First-principles data

Compound  Symmetry  Case  Method  Remark  Result
bare Pd(111)  -  C atom (in C2H5Ga; bonded to 2 H, C and Ga) of reacted GaEt3 (split into C2H5Ga (on Pd) and 2 × C2H5 (on Pd)), coverage 0.95 per nm²  r2SCAN ΔSCF on r2SCAN+rVV10 geometries  not checked against measurements; other products may be lower  core-level C 1s binding-energy shift (relative to C bonded to 2 H, C and Ga in gaseous GaEt3, after adding the adsorbate-free surface's work function) -0.46 eV; initial-state part of the C 1s shift (relative to C bonded to 2 H, C and Ga in gaseous GaEt3, after adding the adsorbate-free surface's work function) 1.69 eV; final-state (screening) part of the C 1s shift (relative to C bonded to 2 H, C and Ga in gaseous GaEt3, after adding the adsorbate-free surface's work function) -2.15 eV
bare Cu2O(111)  -  O atom (bonded to C, and to 2 Cu of the surface) of intact adsorbed Mo(CO)6, coverage 0.81 per nm²  PBEsol ΔSCF on r2SCAN+rVV10 geometries  its lab check passed, but had no case like this; another termination may be more stable; the surface is metastable, as it has a lower form; partly dissociated, with a bond stretched by over 18%; includes a rearrangement of the slab; a bond of the surface opens; less sure, as electrons probably drifted into a level that the hole pulls down  BE(O 1s) relative to E$_{vac}$ of the surface prior to adsorption (single-line experimental calibration) 536.59 eV; O 1s relative binding energy (substrate line set to zero) 0.58 eV
β-Si3N4  P63/m  C on Si's site next to Hf on Si's site, charge -1, spin 1/2, about Cs symmetry, nucleus: N with 3 Si at 1.73 to 1.75 Å, 3.84 Å from the atom with the most spin, mean of 2 alike  r2SCAN on HSE06 geometries  in a test radical the isotropic part was over 25% off the all-electron value  isotropic hyperfine parameter A$_{iso}$ of ¹⁴N 7.29 MHz; dipolar hyperfine coupling T of ¹⁴N (A∥ = A$_{iso}$ + 2T) 0.42 MHz
dissociative electron ionisation of an isolated HfCl$_{4}$(AsH$_{3}$) molecule giving neutral HfCl$_{3}$(AsH$_{3}$), Cl⁺ and 2 outgoing electrons  -  -  CCSD(T)//ωB97X-D3(BJ)  not checked against measurements  thermodynamic threshold energy at 0 K 18.02 eV
AlInP$_{2}$  P$\bar{4}$m2, no. 115  bromine incorporated on the phosphorus sublattice (Br$_{P}$)  DD-RSH-CAM  -  charge-state transition level (+2/0) referenced to the VBM 1.60 eV; charge-state transition level (+2/0) under the CBM 0.78 eV
Al+Ta co-substituted Hf$_{0.5}$Zr$_{0.5}$O$_{2}$ with the tetragonal P42/nmc structure (cation-site fractions: 6.25% Al, 6.25% Ta)  -  clamped to the polar phase's (001) plane at 0% biaxial strain, in its own lowest orientation, one quasi-random Hf14Zr14Al2Ta2O64 cell  PBEsol  the same calculation in r2SCAN+rVV10 missed its lab check; the tetragonal cell is distorted, and is tetragonal only on average  energy above the polar Pca2_1 film 21.4 meV per formula unit
one nitrogen atom on free-standing monolayer hexagonal BN with a 21.8° tilt boundary made of pentagons and heptagons, with B–B bonds  -  the relaxed defect's two sides differ, and one is called the upper  r2SCAN+rVV10  r2SCAN+rVV10 missed the one such barrier measured; bonds of the sheet break open; only between two bound sites, not for getting free; leaving the opening costs more; changing places with one of the sheet's atoms may be far easier  translocation barrier from the upper-side landing site 2.98 eV; barrier for passage through the layer for an atom arriving from below, measured from where it lands 2.01 eV
C54-type TiSi$_{2}$(001), clean and reconstructed, after I adsorption at 7.7 nm⁻²  -  1.57 nm² cell  r2SCAN+rVV10  a rebuilt layer, which a real surface needn't reach  mean net atomic charge (Bader) of added I with 1 Ti neighbours -0.45 e; mean length of the I-Ti bonds formed by added I with Ti coordination number 1 2.703 Å